Computed values

| compound | symmetry | case | theory | remark | result |
|---|---|---|---|---|---|
| Li₂TlAsSe₄ | I4̄2m, #121 | on the lattice of Li2TlAsS4 | HSE06 | - | calculated band gap E_g 1.05 eV |
| Li2O | Pnma | +0.8% uniaxial strain along [100] | r2SCAN | doubtful: the cell may not be fully relaxed | calculated direct band gap 6.799 eV |
| Rb₂MgCdAs₂ | P4̄m2, #115 | - | r2SCAN | - | density ρ 4.354 g/cm³; average nearest-neighbour interatomic distance 3.025 Å; a-axis lattice constant 4.605 Å; unit-cell parameter c 8.226 Å; ⟨d_NN⟩ (Rb site, 13-fold coordination) 3.765 Å |
| ordered Ge₀.₁₂₅Si₀.₈₇₅ | P3m1, #156 | -1% biaxial strain in the (10-10) plane | LDA | - | elastic strain energy 2.761 meV atom⁻¹; half-trace of the in-plane stress tensor (compression negative) -2.171 GPa |
| Rb₃K₃Te₂F₂ | Fmmm, #69 | - | PET-MAD-S 1.6 (machine-learned potential) | - | mean atomic volume 31.1 Å³/atom |
| ScMgLa2 | Pmm2 | - | PBEsol | - | mean atomic volume 28.3 Å³/atom |
| AuS₂Br | C222₁, #20 | - | r2SCAN+D3(BJ) | doubtful | direction-averaged hole mass m_h (harmonic mean) 0.983 m0 |
| W₂Cr₃Mo | Amm2, #38 | - | AM05 | - | mean density of states in a window of roughly ±0.2 eV centred on E_F 0.660 states/eV per atom |
| Ba2MgS2Br2 | I4/mmm | +1% biaxial strain in the (100) plane | PBEsol | without LO-TO splitting | highest-frequency Γ mode without LO–TO splitting 393 cm^-1 |
| LuFCl₂ | C2/c, #15 | at 4 GPa | r2SCAN | - | static dielectric constant 9.5 |
| Ti₅VC₃N₃ | P3m1, #156 | - | PBEsol | - | heat of formation -1.36 eV per atom |
| ZrPt5Sb | P4/mmm | - | PBEsol | - | mean density of states in a window of roughly ±0.2 eV centred on E_F 0.498 states/eV per atom; Hill-averaged shear modulus G_H 56.37 GPa; aggregate Young's modulus Y (VRH) 154.4 GPa; C11 266.1 GPa; C12 179.5 GPa; C13 154.6 GPa |